Q: What does r2SCAN-D4//ωB97X-D3(BJ) give for the gas-phase dissociative ionization e⁻ + HfCp2Cl → HfCp2 + Cl⁺ + 2 e⁻ (remark: not checked against measurements; a ground state's spin is unsure)?
A: The thermochemical threshold E_th(0 K) is 18.44 eV.